When a surface O atom (bonded to 2 H and Zr; donating an H bond to I; 1.0 Å above the adsorbate-free surface's top heavy atom) beside reacted HI (split into I (on Zr) and H (on O)) on hydroxylated monoclinic ZrO2(-111), with 4.5 bridging OH per nm² (coverage 0.75 per nm²) is calculated with r2SCAN+rVV10 (remark: other products may be lower), the min. O-H bond distance is 0.97 Å, the longest O-H bond distance is 0.98 Å, the bond length d(O-Zr) is 2.32 Å and the d(H···I) of the donated H-bond is 2.50 Å.